Computed values

We ran HSE06-D3(BJ)//r2SCAN+rVV10 on the etch step (*O)2Si(OH)2 + HF(g) + H2O(g) → (*O)2SiF(OH) + H2O(g) + H2O(g) (HF replacing OH, with H2O as the proton's relay) on a-SiO2 with 4.1 OH/nm² (one Si at the site coordinated before the step to O at 1.60, 1.63, 1.64 and 1.64 Å, 1.45 nm² simulation cell) (remark: not checked against measurements; one patch of a glass that a learned potential made; one site of one small amorphous model; the surface is metastable, as it has a lower form) and found that its total binding energy of the two co-adsorbed molecules before reaction (negative if bound) is -1.36 eV, its net reaction energy including product desorption, relative to the separated reactants is -0.12 eV, its most favorable ΔEr among the sites examined, with reactants and products both at infinite separation is -0.27 eV, its reaction energy with products still adsorbed, relative to the separated reactants is -0.94 eV and its desorption energy of the two gaseous products together is 0.82 eV. We ran ωB97M-V//r2SCAN+rVV10 with a CCSD(T) cluster correction on the etch step (*Si)SiF3 + HF(g) + H2O(g) → *SiH + H2O(g) + SiF4(g) (HF breaking the last Si-Si back bond, with H2O as the proton's relay; once the site has reacted with 2 HF) on Si(100)-(2×1) passivated with one H per dimer atom (two per dimer) (lateral cell area of 1.18 nm²) (remark: not checked against measurements) and found that its total binding energy of the two co-adsorbed molecules before reaction (negative if bound) is -0.77 eV, its net reaction energy including product desorption, relative to the separated reactants is -1.54 eV, its reaction energy with products still adsorbed, relative to the separated reactants is -2.02 eV and its desorption energy of the two gaseous products together is 0.49 eV.